First-principles data

At the HSE level, a C atom (bonded to 1 C at 1.66 Å and 3 Si at 1.91 to 1.94 Å; bonded to the added C; 6.4 Å into the 4H-SiC from the interface at the Si face (0001) of 4H-SiC) at C on Si's site (charge 0; 5.8 Å into the 4H-SiC from the interface at the Si face (0001) of 4H-SiC) in a stack of SiO2 on the polar planes of SiC (4H polytype) (remark: one small model of the interface) shows an intrinsic-atomic-orbital (IAO) charge of C (ground state) of -0.76 e.